Simulation summary

* 1T-tin disulfide, isolated sheet, 2 layers: HSE06@PBE CBM depth below vacuum 4.99 eV; vs observed: SnS2 (P-3m1): electron affinity = 4.16 eV (single crystal, 300 K, slight surface contamination, possible band bending, XPS and IPES)
* Al2O3, (100) film, about 12 Å thick: GGA-PBEsol CBM depth below vacuum 2.60 eV
* ordered W0.5Mo0.5S1.5Se0.5 (Pm, #6), isolated sheet, 1 layer: PBE+D3(BJ) (remark: doubtful) CBM depth below vacuum 4.19 eV
* germanium monohydride (GeH) (P-3m1, #164), isolated sheet, 2 layers: r2SCAN+rVV10 CBM depth below vacuum 3.55 eV
* zinc metasilicate (ZnSiO3) (C2/m, #12), (100) facet, 17.6 Å film: PBEsol+D3(BJ) CBM depth below vacuum 4.83 eV
* (11-20)-oriented wurtzite boron phosphide surface, 6.3 Å film: HSEsol CBM depth below vacuum 4.05 eV
* In2SeS (P-3m1), sheet, 1 layer: PBE+D3(BJ) (remark: doubtful) CBM depth below vacuum 4.58 eV
* (110)-oriented B1 lithium chloride surface, 14.3 Å film: PBE+D3(BJ) CBM depth below vacuum 1.53 eV
* LuScSbBi, (11-20) film, about 9 Å thick, with As for the outermost Bi: GGA-PBE CBM depth below vacuum 3.98 eV
* cadmium metastannate (CdSnO3), slab model of the (0001) surface, about 15 Å thick (on the ordered crystal's own axes): WC CBM depth below vacuum 4.89 eV
* HfPtSe4, isolated sheet: r2SCAN+rVV10 CBM depth below vacuum 4.62 eV
* 3R-tungsten disulfide (R3m, #160), isolated sheet, 3 layers: GGA-PBE (remark: doubtful) CBM depth below vacuum 3.89 eV
* SiSn (P3m1), (11-20) surface, 4.3 Å film, hydrogen-capped: GGA-PBE CBM depth below vacuum 3.23 eV
* (010)-oriented monoclinic hafnia surface, 7.7 Å film: GGA-PBEsol (remark: doubtful: the cell's symmetry or starting geometry may have kept it from a lower structure) CBM depth below vacuum 1.73 eV; vs observed: HfO2 (phase not stated): electron affinity = 2.5 eV
* (100)-oriented HfSnO4 surface (Cmmm, #65), 6.7 Å film: GGA-PBEsol CBM depth below vacuum 5.92 eV
* (11-20)-oriented ordered CdS0.2Se0.4Te0.4 surface (R3m, #160), 8.9 Å film: GGA-PBE CBM depth below vacuum 4.24 eV
* H2CdO2 (P-3m1, #164), isolated sheet, 2 layers: r²SCAN CBM depth below vacuum 1.96 eV
* (100)-oriented ordered Si1.5Ge0.5C surface (Imm2, #44), 6.4 Å film: GGA-PBEsol CBM depth below vacuum 4.81 eV
* (010)-oriented ordered In0.25Ga0.25Al0.5Sb surface (Cm, #8), 11.0 Å film: rSCAN CBM depth below vacuum 4.14 eV
* (11-20)-oriented InGaAlAs3 surface (P3m1, #156), 4.1 Å film: LDA CBM depth below vacuum 3.92 eV
* ordered Sb2Se0.5Te2.5 (C2/m, #12), isolated sheet, 2 layers: HSEsol CBM depth below vacuum 4.37 eV
* (010)-oriented Cd2HgSTe2 surface (Imm2, #44), 4.5 Å film: LDA CBM depth below vacuum 3.86 eV
* SnGeSe4 (P2/m), sheet, 4 layers: PBE+D3 CBM depth below vacuum 5.64 eV
* (001)-oriented triclinic ruthenium tetraphosphide surface, 18.8 Å film: GGA-PBE CBM depth below vacuum 4.65 eV
* InGaAlP3 (Imm2), (010) surface, 4.0 Å film: BLYP+D3 CBM depth below vacuum 3.25 eV
* Ge2SiC (P3m1), (11-20) surface, 7.0 Å film: LDA CBM depth below vacuum 4.30 eV
* Sb2Se2Te (R3m, #160), isolated sheet, 3 layers: LAK (remark: doubtful) CBM depth below vacuum 5.21 eV
* wurtzite CdSe (P63mc), (10-10) surface, 11.2 Å film: PBE+D4 CBM depth below vacuum 4.55 eV; vs observed: CdSe (wurtzite, P63mc): electron affinity = 4.95 eV (300 K)
* ZrO2 (P42/nmc), (100) surface, 7.2 Å film: HSE06@PBE CBM depth below vacuum 1.71 eV; vs observed: ZrO2 (phase not stated): electron affinity = 2.4 eV
* ordered W0.5Mo0.5O3 (Pmc2_1, #26), isolated sheet, 1 layer: r2SCAN+rVV10 (remark: doubtful) CBM depth below vacuum 7.51 eV
* protactinium diantimonide (PaSb2), slab model of the (100) surface, about 9 Å thick, with P for the outermost Sb: GGA-PBEsol CBM depth below vacuum 4.27 eV
* InGaO3 (R-3), (0001) surface, 14.1 Å film: GGA-PBE CBM depth below vacuum 4.32 eV